Calculated properties

With r²SCAN, we obtain for Au2Ba5Rh (Pbam, #55) a shortest Ba–Rh distance of 3.01 angstrom and a shortest Ba–Au distance of 3.36 angstrom.
Calculations on CsEuMgSe3 (Cmcm, #63) with r²SCAN+rVV10 yield a shortest Mg–Se distance of 2.55 angstrom, a shortest Eu–Se distance of 2.94 angstrom and a shortest Cs–Se distance of 3.62 angstrom.
Calculations on BNbRu (P-62m, #189) with r²SCAN yield a shortest Ru–B distance of 2.23 angstrom and a shortest Nb–B distance of 2.49 angstrom.
Calculations on In3Sn (I4/mmm) with r²SCAN yield a shortest In–In distance of 3.33 angstrom and a shortest In–Sn distance of 3.33 angstrom.
Calculations on Cs2PoSe2V (C2/m, #12) with r²SCAN+rVV10 yield a shortest V–Se distance of 2.27 angstrom, a shortest V–Po distance of 2.59 angstrom and a shortest Cs–Se distance of 3.60 angstrom.
Calculations on Ca13Rh2 (P-1) with r²SCAN yield a shortest Ca–Rh distance of 2.75 angstrom and a shortest Ca–Ca distance of 3.87 angstrom.
With r²SCAN+U+rVV10, we obtain for Br4CoTl (P-1, #2) a shortest Co–Br distance of 2.40 angstrom and a shortest Tl–Br distance of 2.83 angstrom.
With r²SCAN, we obtain for CuPtSb4 (P21/c, #14) a shortest Cu–Sb distance of 2.67 angstrom and a shortest Pt–Sb distance of 2.69 angstrom.
Calculations on Ba2MgPd3Sn4 (P-4m2, #115) with r²SCAN yield a shortest Pd–Sn distance of 2.73 angstrom, a shortest Mg–Sn distance of 2.83 angstrom and a shortest Ba–Sn distance of 3.60 angstrom.
Calculations on CrNO5Ta2 (C2/m, #12) with r²SCAN+U yield a shortest Ta–N distance of 1.92 angstrom, a shortest Ta–O distance of 1.97 angstrom, a shortest Cr–O distance of 2.00 angstrom and a shortest Cr–N distance of 2.02 angstrom.
With r²SCAN+U, we obtain for CrFrMo2O8 (P-3m1, #164) a shortest Mo–O distance of 1.73 angstrom, a shortest Cr–O distance of 1.96 angstrom and a shortest Fr–O distance of 3.36 angstrom.
Calculations on Cl6CsLiU (P312, #149) with r²SCAN+U yield a shortest Li–Cl distance of 2.61 angstrom, a shortest U–Cl distance of 2.64 angstrom and a shortest Cs–Cl distance of 3.49 angstrom.
With r²SCAN, we obtain for SrCdGa3 (I-4m2) a shortest Ga–Ga distance of 2.51 angstrom, a shortest Cd–Ga distance of 2.71 angstrom and a shortest Sr–Ga distance of 3.38 angstrom.
With r²SCAN, we obtain for CuNiS4Sn (Imma, #74) a shortest Cu–S distance of 2.28 angstrom, a shortest Ni–S distance of 2.34 angstrom and a shortest Sn–S distance of 2.52 angstrom.
Calculations on Al5LaPd2 (Immm, #71) with r²SCAN yield a shortest Pd–Al distance of 2.39 angstrom and a shortest La–Pd distance of 3.30 angstrom.
Calculations on LaYRh2In4 (Amm2) with r²SCAN yield a shortest La–Rh distance of 2.71 angstrom, a shortest Rh–In distance of 2.74 angstrom and a shortest Y–Rh distance of 2.84 angstrom.
Calculations on Br4CsFe (Pnma, #62) with r²SCAN+U+rVV10 yield a shortest Fe–Br distance of 2.34 angstrom and a shortest Cs–Br distance of 3.64 angstrom.
With r²SCAN, we obtain for CrNiTi2 (P4/mmm, #123) a shortest Ti–Cr distance of 2.61 angstrom and a shortest Ti–Ni distance of 2.62 angstrom.
Calculations on K2TbIO6 (Fm-3m) with r²SCAN yield a shortest I–O distance of 1.88 angstrom, a shortest Tb–O distance of 2.25 angstrom and a shortest K–O distance of 2.92 angstrom.
With r²SCAN+rVV10, we obtain for Y2TeS2 (P-3m1) a shortest Y–S distance of 2.68 angstrom and a shortest Y–Te distance of 3.29 angstrom.
Calculations on Ba2CaMg2 (P21/m, #11) with r²SCAN yield a shortest Mg–Mg distance of 3.06 angstrom, a shortest Ca–Mg distance of 3.36 angstrom and a shortest Ba–Mg distance of 3.61 angstrom.
With r²SCAN+U, we obtain for C2NiO6Rb (C2/c, #15) a shortest C–O distance of 1.27 angstrom, a shortest Ni–O distance of 2.00 angstrom and a shortest Rb–O distance of 2.76 angstrom.
Calculations on InSbCl6 (P3) with r²SCAN+rVV10 yield a shortest In–Cl distance of 2.53 angstrom and a shortest Sb–Cl distance of 2.66 angstrom.
Calculations on IrMgRuV (F-43m, #216) with r²SCAN yield a shortest Mg–Ru distance of 2.62 angstrom, a shortest V–Ir distance of 2.62 angstrom and a shortest V–Ru distance of 2.62 angstrom.